Crystal  Space group  System  Theory  Remark  Result  lab value
Cu4W3NbTi4  P-1  at 5 GPa  r2SCAN  -  average DOS within approximately ±0.4 eV of the Fermi level 0.620 states/eV per atom  -
Li2NaCs2Br5  C2/m  -  r2SCAN  -  volume per atom 32.5 Å³ per atom  -
In3AsS3  Cm  -2.25% biaxial strain in the (010) plane, other dimensions held  r2SCAN  -  ΔE vs. the undeformed cell 6.981 meV/atom; average of the two in-plane principal stresses (tension taken as positive) -1.779 GPa  -
V2NbGe6  C222  -2.25% biaxial strain in the (010) plane  r2SCAN  -  d_max from V to its first coordination shell 2.859 Å; εzz (z normal to the (010) plane) 1.206 %  -
In2Au  Pnma  +1.6% biaxial strain in the (100) plane  r2SCAN  -  unit-cell edge length a 7.352 Å; b-axis lattice constant 4.241 Å; lattice parameter c 8.756 Å; mass per unit volume 10.38 g/cc; average nearest-neighbor distance 2.855 Å; shortest In–neighbor distance in the first coordination shell 2.777 Å  unstrained In2Au (Fm-3m): density 10.3 g/cm³
stannite InMn2CuSe4  -  -  LC-ωPBE  -  calculated bandgap 6.46 eV  -
Bi2GaIn  P-4m2  -  LDA  -  K0 43 GPa  -
Sn4Cu2Pd  R-3m  -  r2SCAN  -  volume per atom 20.4 Å³ per atom  -
K2AgF3  P-3m1  -  r2SCAN  -  volume per atom 17.2 Å³ per atom  -
Cu2Y2Sr3O5Se2  I4/mmm  -  r2SCAN  -  volume per atom 17.8 Å³ per atom  -
HfIrSn  P-62m  -  LAK  -  average DOS within approximately ±0.2 eV of the Fermi level 0.190 states/eV per atom  -
SnCa6SiO2  P4/mmm  -  LAK  doubtful: it includes the strain energy of another functional's geometry  E_f -1.65 eV per atom  -